{"compound": "Ba2ThO4", "space_group": "#55", "method": "r2SCAN", "electron occupation of the 5p subshell per barium atom": 5.9, "DOS-weighted average of E − E_VBM over occupied Ba 5p states [eV]": -10.65, "electron occupation of the 6d subshell per thorium atom": 1.5, "DOS-weighted average of E − E_VBM over occupied Th 6d states [eV]": -1.93, "electron occupation of the 5f subshell per thorium atom": 0.7, "DOS-weighted average of E − E_VBM over occupied Th 5f states [eV]": -0.90}
{"compound": "Ba2SnGeN", "space_group": "#11", "method": "r2SCAN+rVV10", "electron occupation of the 4s subshell per germanium atom": 1.4, "mean energy of the filled germanium 4s states measured from the Fermi level [eV]": -9.02, "electron occupation of the 4p subshell per germanium atom": 2.6, "mean energy of the filled germanium 4p states measured from the Fermi level [eV]": -3.21, "electron occupation of the 2p subshell per nitrogen atom": 4.4, "mean energy of the filled nitrogen 2p states measured from the Fermi level [eV]": -2.90}
{"compound": "Pd5Zn2P", "space_group": "#55", "method": "r2SCAN", "electron occupation of the 4d subshell per palladium atom": 9.4, "mean energy of the filled palladium 4d states measured from the Fermi level [eV]": -3.40, "electron occupation of the 3d subshell per zinc atom": 10, "mean energy of the filled zinc 3d states measured from the Fermi level [eV]": -7.47, "electron occupation of the 3p subshell per phosphorus atom": 3.5, "mean energy of the filled phosphorus 3p states measured from the Fermi level [eV]": -5.29}
{"compound": "Ta3Fe8Ga", "space_group": "#156", "method": "r2SCAN", "electron occupation of the 5d subshell per tantalum atom": 4.1, "mean energy of the filled tantalum 5d states measured from the Fermi level [eV]": -2.75, "electron occupation of the 3d subshell per iron atom": 6.8, "mean energy of the filled iron 3d states measured from the Fermi level [eV]": -2.63, "electron occupation of the 4s subshell per gallium atom": 1.2, "mean energy of the filled gallium 4s states measured from the Fermi level [eV]": -7.40}
{"compound": "BaRhSb", "space_group": "P21/c", "method": "r2SCAN+rVV10", "electron occupation of the 5p subshell per antimony atom": 3.9, "mean energy of the filled antimony 5p states measured from the Fermi level [eV]": -2.96}
{"compound": "Ba2Eu3Si7", "space_group": "#189", "method": "r2SCAN", "electron occupation of the 5p subshell per barium atom": 5.9, "mean energy of the filled barium 5p states measured from the Fermi level [eV]": -13.72, "electron occupation of the 5d subshell per europium atom": 1.9, "mean energy of the filled europium 5d states measured from the Fermi level [eV]": -2.93, "electron occupation of the 4f subshell per europium atom": 6.8, "mean energy of the filled europium 4f states measured from the Fermi level [eV]": -0.41}
{"compound": "Li4DyTm3S8", "space_group": "#166", "method": "r2SCAN", "electron occupation of the 5d subshell per dysprosium atom": 1.9, "electron occupation of the 5d subshell per thulium atom": 1.8, "electron occupation of the 3p subshell per sulfur atom": 4.9, "DOS-weighted average of E − E_VBM over occupied S 3p states [eV]": -1.84}
{"compound": "LaCu3P2", "space_group": "#12", "method": "r2SCAN", "electron occupation of the 5d subshell per lanthanum atom": 2.1, "electron occupation of the 4f subshell per lanthanum atom": 0.2, "mean energy of the filled lanthanum 4f states measured from the Fermi level [eV]": -2.02, "electron occupation of the 3d subshell per copper atom": 9.7, "mean energy of the filled copper 3d states measured from the Fermi level [eV]": -3.53, "electron occupation of the 3p subshell per phosphorus atom": 4.1}
{"compound": "K4Ti4OBr12", "space_group": "C2/m", "method": "r2SCAN+U+rVV10", "electron occupation of the 4p subshell per bromine atom": 5.5, "DOS-weighted average of E − E_VBM over occupied Br 4p states [eV]": -3.14}
{"compound": "Mn2As3", "space_group": "#167", "method": "r2SCAN", "electron occupation of the 3d subshell per manganese atom": 5.7, "mean energy of the filled manganese 3d states measured from the Fermi level [eV]": -2.95, "electron occupation of the 4s subshell per arsenic atom": 1.7, "mean energy of the filled arsenic 4s states measured from the Fermi level [eV]": -11.08, "electron occupation of the 4p subshell per arsenic atom": 3.6, "mean energy of the filled arsenic 4p states measured from the Fermi level [eV]": -3.21}
{"compound": "Y2MgF8", "space_group": "#12", "method": "r2SCAN", "electron occupation of the 4d subshell per yttrium atom": 0.9, "DOS-weighted average of E − E_VBM over occupied Y 4d states [eV]": -2.49, "electron occupation of the 2p subshell per fluorine atom": 5.6, "DOS-weighted average of E − E_VBM over occupied F 2p states [eV]": -1.73}
{"compound": "FePd4", "space_group": "#87", "method": "r2SCAN", "electron occupation of the 3d subshell per iron atom": 6.3, "mean energy of the filled iron 3d states measured from the Fermi level [eV]": -3.91, "electron occupation of the 4d subshell per palladium atom": 9.3, "mean energy of the filled palladium 4d states measured from the Fermi level [eV]": -2.80}
{"compound": "Au2Sn", "space_group": "#139", "method": "r2SCAN", "electron occupation of the 5d subshell per gold atom": 9.7, "mean energy of the filled gold 5d states measured from the Fermi level [eV]": -4.70, "electron occupation of the 5s subshell per tin atom": 1.7, "mean energy of the filled tin 5s states measured from the Fermi level [eV]": -7.22, "electron occupation of the 5p subshell per tin atom": 2.7, "mean energy of the filled tin 5p states measured from the Fermi level [eV]": -4.09}
{"compound": "La3BiTe2", "space_group": "Immm", "method": "r2SCAN+rVV10", "electron occupation of the 5d subshell per lanthanum atom": 2.1, "electron occupation of the 4f subshell per lanthanum atom": 0.2, "mean energy of the filled lanthanum 4f states measured from the Fermi level [eV]": -1.94, "electron occupation of the 6s subshell per bismuth atom": 1.5, "mean energy of the filled bismuth 6s states measured from the Fermi level [eV]": -10.99, "electron occupation of the 6p subshell per bismuth atom": 3.7}
{"compound": "Zr3Cu4Zn4", "space_group": "#12", "method": "r2SCAN", "electron occupation of the 4d subshell per zirconium atom": 3.5, "mean energy of the filled zirconium 4d states measured from the Fermi level [eV]": -1.99, "electron occupation of the 3d subshell per copper atom": 9.7, "mean energy of the filled copper 3d states measured from the Fermi level [eV]": -3.30, "electron occupation of the 3d subshell per zinc atom": 9.9, "mean energy of the filled zinc 3d states measured from the Fermi level [eV]": -7.30}
{"compound": "Na4CuPoO6", "space_group": "#15", "method": "r2SCAN+U", "electron occupation of the 3d subshell per copper atom": 9.2, "DOS-weighted average of E − E_VBM over occupied Cu 3d states [eV]": -3.38, "electron occupation of the 6p subshell per polonium atom": 1.4, "DOS-weighted average of E − E_VBM over occupied Po 6p states [eV]": -4.67, "electron occupation of the 2p subshell per oxygen atom": 5.1, "DOS-weighted average of E − E_VBM over occupied O 2p states [eV]": -2.16}